Simulation summary

With RPBE, we obtain for a single W adatom on the Cu(100) surface whose outermost layer is one-quarter Ni (remark: not checked against measurements; probably depends on the cell's size; functionals disagree on its spin; the added element's arrangement is assumed) an exchange-mechanism migration barrier of the adatom at the surface of 0.378 eV.